Computed values

zinc-blende AlP [F-43m], (110)-oriented surface, 5.8 Å film | DFT-LDA | electron affinity (EA) 5.4 eV
TaWS4 [Cm], atomically thin sheet, 1 layer | r²SCAN+rVV10 | electronic DOS in a window of about ±0.2 eV centered on the Fermi energy 0.350 states/eV per atom